Simulation summary

Na2ReN3 [Cmc21]; r2SCAN; G-modulus 25 GPa; elastic modulus (E) 64 GPa
Sn$_3$(SO$_4$)$_2$(SeO$_4$)$_4$ [P$\bar{3}$]; r2SCAN+rVV10; G-modulus 28 GPa; elastic modulus (E) 68 GPa
Ti2MnCu2Zn2 [I4/mmm]; r2SCAN; G-modulus 63 GPa; elastic modulus (E) 165 GPa
BaNbF7 [Pa-3]; PBEsol; G-modulus 24 GPa; elastic modulus (E) 60 GPa
LaNbMoAl4 [I-4m2, #119]; r2SCAN; G-modulus 75 GPa; elastic modulus (E) 185 GPa
HfZrCS [P$\bar{3}$m1]; r2SCAN; G-modulus 126 GPa; elastic modulus (E) 306 GPa
Zr24IrO47 [P1]; r2SCAN; G-modulus 89 GPa; elastic modulus (E) 230 GPa
SiO$_2$ [I$\bar{4}$2d]; r2SCAN; G-modulus 80 GPa; elastic modulus (E) 213 GPa [measured: SiO2 (amorphous, fused silica): Young's modulus 72.4 GPa (298 K); SiO2 (amorphous, vitreous): shear modulus 31 GPa (298 K)]
Li$_4$FeCoN$_2$ (lithium iron cobalt nitride) [P$\bar{3}$m1]; r2SCAN; G-modulus 47 GPa; elastic modulus (E) 115 GPa
Sr$_2$CoMnSi$_2$O$_{10}$ [P2$_1$]; r2SCAN; G-modulus 65 GPa; elastic modulus (E) 159 GPa
Cu$_7$Si$_2$ (copper silicide) [Cmcm]; r2SCAN; G-modulus 54 GPa; elastic modulus (E) 147 GPa
BaAc$_2$GeSe$_2$ [Pmma]; r2SCAN+rVV10; G-modulus 31 GPa; elastic modulus (E) 78 GPa
ordered Cs$_{0.5}$Li$_{0.5}$BC$_7$ [Pmmm]; LDA; G-modulus 75 GPa; elastic modulus (E) 187 GPa
KIn$_3$Te$_5$ (potassium indium telluride) [P2$_1$3]; r2SCAN+rVV10; G-modulus 13 GPa; elastic modulus (E) 33 GPa
PtRh2S4 [C2/m]; r2SCAN+rVV10; G-modulus 67 GPa; elastic modulus (E) 175 GPa
intermetallic Sc$_6$Ni$_3$Zn$_2$ [I4/mmm]; r2SCAN; G-modulus 45 GPa; elastic modulus (E) 117 GPa